compound, symmetry, case, functional, remark, result
the intermediate in the aqueous cleavage of the Si-O bond of Si(CH3)(OH)2-OSiH3 (a cluster model of a low-k organosilicate) by HF2⁻, -, "1 further explicit water, etchant at 1 mol/L, associative path; at this point: adduct", ωB97M-V/SMD//B3LYP-D4, -, Wiberg bond index (WBI) for the Si-O bond to the departing group 0.45; IAO atomic charge at the Si centre 1.82 e; IAO partial charge of the leaving oxygen atom -0.97 e; Wiberg bond index of the newly formed Si–F bond 0.47
dissociation of adsorbed AlH2(N(CH3)2) into adsorbed AlH2 and adsorbed N(CH3)2 on Al-terminated NiAl(100), -, -, rev-vdW-DF2, -, "Al–N distance in the transition state, breaking bond 2.99 angstrom; magnitude of the TS imaginary frequency with the slab atoms held fixed 142 cm-1; Q_ads^TS (Bader, net) -1.74 e; ZPVE correction to the forward barrier height -0.08 eV"
amorphous phase of GeSe2, -, "reaction Se-Se + CH3OH → Se-OCH3 + H-Se of one molecule with one Se-Se bond, at one 2.31 Å bond picked for a low product, with the attacked Se bonded to 1 Se and 1 Ge, and the leaving Se to 1 Se and 1 Ge at an angle of 108° to the bond, in the product", r2SCAN+rVV10, a learned potential made the glass, Se(attacked)–Se(leaving) distance 3.76 angstrom; d(Se–O) between the attacked atom and the O from the molecule 1.84 angstrom; distance between the attacking molecule's oxygen and the transferring hydrogen 3.29 angstrom; separation between the departing selenium and the hydrogen being transferred 1.49 angstrom
rock-salt AlN co-doped with 12.5 at.% Zn and 12.5 at.% Ge (cation basis), -, "stress-free, Al36Zn6Ge6N48 SQS supercell, one configuration", r2SCAN+rVV10, not checked against measurements, lattice parameter a 4.087 angstrom
"Si dangling bond back-bonded to one Ge, one O and one Si near the interface of HfO2/SiO2 on Si0.75Ge0.25(001) pseudomorphically strained to Si", -, "0.6 Å into the Si0.75Ge0.25 from interface 1, the upper (001) face of Si0.75Ge0.25 against SiO2, total charge 0, reaction: Si• + H2O → Si-OH + H", HSE, "one path at one site in one model; the released atom ends up bonded, not free; an end point may not be fully relaxed; the path dips below its start; the path dips below its end; the products have a lower arrangement; not checked against measurements", reaction energy (negative = exothermic) -0.16 eV
bare monoclinic ZrO2(-111), -, "C atom (bonded to 3 H and N; one of 6 alike) of intact adsorbed SiH(NMe2)3, coverage 0.75 per nm²", r2SCAN+rVV10, -, distance from C to its nearest bonded H neighbour 1.09 angstrom; longest C-H bond distance 1.10 angstrom; length of the C–N bond 1.44 angstrom; height above the topmost non-hydrogen atom of the adsorbate-free surface 3.0 angstrom
bare W(110), -, "surface W atom (bonded to 10 W, and to Si of the adsorbate; level with the adsorbate-free surface's top heavy atom) beside the adsorbed product of the step SiH3* → SiH2* + H* (earlier: SiH4 dissociates at its bond to H), coverage 0.88 per nm²", r2SCAN+rVV10, the product may have lower forms, d_min(W–W) 2.69 angstrom; largest bonded W–W distance 3.20 angstrom; length of the W-Si bond to the adsorbed species 3.05 angstrom
Pt(111) with no preadsorbed species, -, "band of the Hf-Cl stretch of Cl bonded to Hf (2 modes per cell) at the reacting site after the step HfCl4 → HfCl3* + Cl*, in-plane cell area of 1.1 nm²", r2SCAN+rVV10, such values missed their lab check in r2SCAN+rVV10; the product may have lower forms, intensity-weighted ⟨ν̃_harm⟩ 361 cm-1
"hydroxylated α-cristobalite SiO2(101) (single silanols, 4.9 OH/nm²)", -, "band of the antisymmetric C-H stretch of CH3 bonded to Si (6 modes per cell) at the reacting site before the step O-SiMe3* + Al2Me6 → O-Al2Me5* + SiMe4 (earlier: SiMe3(NMe2) binds at O-H and loses NMe2 as HNMe2), in-plane cell area of 1.6 nm²", GGA-PBEsol, not checked against measurements, "integrated IR absorption intensity per cell, polarised along the surface normal 7.7 km/mol"
the gas-phase dissociative electron attachment e⁻ + SiMe3(hfac) → SiMe3⁻ + hfac, -, hfac: hexafluoroacetylacetonato, B2GP-PLYP-D3(BJ)//ωB97X-D3(BJ), not checked against measurements, thermodynamic threshold (T = 0 K) 3.98 eV
diamond cubic Si, Fd-3m, "Al on Si's site next to S on Si's site, net spin 0 μB at charge +1 and 1 μB at charge 0", DD-r2SCAN, such values missed their lab check, "vertical photoluminescence energy for electron capture at charge +1 0.25 eV; Franck-Condon photoionization energy for electron release from charge 0 0.62 eV; photon energy of vertical emission on hole capture at charge 0, if radiative 0.52 eV; vertical optical ionization energy, hole to the valence band, initial charge state +1 0.89 eV"
amorphous phase of ZrSiO4, -, "one H2O molecule, at one cell's bottleneck, in a ring of 2 Zr, 4 Si and 6 O atoms, centred 2.05 Å from the nearest atom of the undisturbed glass, closest contact H to O 1.90 Å", rev-vdW-DF2 on r2SCAN+rVV10 geometries, "not checked against measurements; a learned potential made the glass; bonds of the glass change; for the intact gas, which may also react with the glass; one of the path's saddles is unconfirmed, so the barrier may be too low; a lower path may be missing", "overall permeation barrier along the optimal minimum-energy path (MEP) through the glass, referenced to the isolated gas species 0.50 eV; diffusion barrier (highest point on the lowest-barrier path through the glass, relative to the lowest-energy site) 1.38 eV"